compound & system & theory & remark & result \\
\hline
ferroelectric orthorhombic (Pca2_1) Hf0.5Zr0.5O2(001) sandwiched between short-circuited Si-terminated CoSi2(001) electrodes & 8 cation planes thick, ordered alloy, fluorite-type CoSi2 strained to fit the film, abrupt single-domain model, polarization counted from cubic fluorite, with 1/2 N added for each outermost cation at its top interface, polarized away from the top interface & RPBE on r²SCAN+rVV10 geometries & the same calculation in HSE06 missed its lab check; the electrode is strained by up to 5.1% & electron barrier (interface that the polarization points away from) 1.06 eV; electron barrier (interface that the polarization points toward) 1.37 eV; hole barrier (interface that the polarization points away from) 3.06 eV; hole barrier (interface that the polarization points toward) 2.76 eV \\
ferroelectric o-phase (Pca21) Hf0.5Zr0.5O2 (001) layer between two grounded Ti-terminated TiN (111) contacts & 8 cation planes thick, ordered alloy, rock-salt TiN strained to fit the film, abrupt single-domain model, polarization counted from cubic fluorite, with 1 O removed for each outermost cation at its top interface, polarized away from the top interface & RPBE on r²SCAN+rVV10 geometries & the same calculation in HSE06 missed its lab check; the film became distorted at an interface & electron barrier (interface that the polarization points toward) 0.36 eV \\